Calculated properties

1. In4GaAlP6 in #6, +3% uniaxial strain along [100]: HSE06@PBE calculated lowest direct band-gap energy E_dir 1.343 eV
2. ZrO2 in #137, +1% uniaxial strain along [110]: HSE06@PBE calculated lowest direct band-gap energy E_dir 6.111 eV [measured: ZrO2 (tetragonal, P42/nmc): smallest direct gap = 5.87 eV (film, nanostructure, 5 nm layers in Al2O3 nanolaminate, Al2O3 absorption subtracted, optical transmission and reflection)]
3. wurtzite CdS in P63mc: r²SCAN calculated lowest direct band-gap energy E_dir 1.633 eV [measured: band gap = 2.5 eV (wurtzite)]
4. ordered Hg0.5Cd0.5S0.75Se0.25 in #156, -1.5% biaxial strain in the (11-20) plane: B3PW91 calculated lowest direct band-gap energy E_dir 0.838 eV